Computed values

* wurtzite GaN [P63mc], Ge on Ga's site next to a vacancy of Ga, charge 0, spin 1, about C1 symmetry, nucleus: Ga with 4 N at 1.92 to 1.95 Å, 1.92 Å from the atom with the most spin, the higher in isotropic coupling's size of 2 such: hybrid DFT (HSE06) e²qQ/h for ⁶⁹Ga 10.8 MHz, electric field gradient asymmetry parameter 0.59, local spin population from Voronoi analysis -0.004 electrons, PAW-sphere s spin population of the atom -0.006 electrons, PAW-sphere p spin population of the atom -0.010 electrons, atomic d spin population ρd (PAW sphere) 0.010 electrons
* β-gallium oxide, C_O-V_O pair, charge +1, spin 1/2, on the O site with 3 Ga at a mean 1.91 Å and the O site with 4 Ga at a mean 2.01 Å, about Cs symmetry, nucleus: Ga with 3 O at 1.87 to 1.89 Å and 1 C at 1.94 Å, 1.94 Å from the atom with the most spin: PBEsol on HSE06 geometries (remark: this charge is never the stable one) e²qQ/h for ⁶⁹Ga -37.8 MHz, local spin population from Voronoi analysis 0.020 electrons
* IGZO (InGaZnO4) [P2/m, #10], point defect V_In, Ga and Zn ordered in rows, charge -2, spin 1/2, on the In site with 6 O at a mean 2.19 Å, about Cs symmetry, nucleus: Ga with 5 O at 1.87 to 2.17 Å, 4.8 Å from the atom with the most spin, mean of 2 alike: r2SCAN on HSE06 geometries e²qQ/h for ⁶⁹Ga 8.13 MHz, local spin population from Voronoi analysis 0.000 electrons